First-principles data

According to r²SCAN+rVV10, SrSb2F12 (P-1, no. 2) has a theoretical layer band gap of 6.04 eV, a theoretical layer least direct gap of 6.06 eV and a theoretical layer band gap with spin-orbit coupling of 6.05 eV.
According to r²SCAN with HSE06 band edges, the point defect N_C in ScAl3C3 (P63/mmc, no. 194) (2d (1/3, 2/3, z) with z = 0.75, growth limit where the defect's ΔH_f is lowest) (remark: further charges may be stable) has a formation energy with Fermi level at valence band top (charge +1) of -0.31 eV and a formation energy with Fermi level at valence band top (charge 0) of 0.43 eV.
According to r2SCAN, YMg2Pd(010) surface (Cmcm, no. 63) (terminated by Y over 2 Mg) has a work function of 3.00 eV.
According to r²SCAN+rVV10, the (001) surface of C5H9Cl5MoNO2 (P21) (ending in Cl (out of HCl) over H (out of HCl) and C) has a tensile surface stress averaged over directions of 0.0 N/m.
At the r2SCAN level, the neutral point defect V_Ta in TaW7 (P4/mmm, no. 123) (Ta-rich chemical potentials) (remark: ends as W on Ta's site beside a vacancy of W) shows a formation energy of 4.42 eV.
At the r2SCAN level, the (10-10) surface of ScAlCO (P63mc) (ending in half a plane of Al2O2 over ScC) shows a tensile surface stress averaged over directions of 1.4 N/m.
At the r²SCAN+rVV10 level, AgInTeSe(101) surface (I212121, no. 24) (terminated by Te over In, from the bulk band edges) shows an ionization energy of 5.37 eV.
According to r2SCAN, Y6AuS5(10-1) surface (C2/m, no. 12) (terminated by Y6AuS5 over Y6AuS5) has a tensile surface stress averaged over directions of 1.7 N/m.